DD-r2SCANH gives rhombohedral AgBrO2Sr2 (space group R-3m) an onset of strong absorption (10 per μm) of 5.410 eV, a reflectance at 589 nm of 8.694 %, a refractive index at 589 nm of 1.836, an extinction coefficient at 589 nm of 0.000, a refractive index at 193 nm of 1.690 and an extinction coefficient at 193 nm of 0.435.
DFT-HSE06 gives SrMg2As2O8 (space group R-3) a calculated smallest direct gap of 5.605 eV.
Experiment gives FeLaO3 (orthorhombic perovskite, Pnma) a saturation moment per atom of 0.0088 μB (single crystal, in a saturating field, weak ferromagnetic moment of canted antiferromagnet, bulk). optB88-vdW+U+SOC predicts that tetragonal FeLaO3 (space group P4/mbm) has a magnetic moment of 1.00 μB/atom.
BEEF-vdW predicts that orthorhombic Ni3Rh2 (space group Immm) (remark: doubtful: it includes the strain energy of another functional's geometry) has a formation energy of 0.08 eV/atom.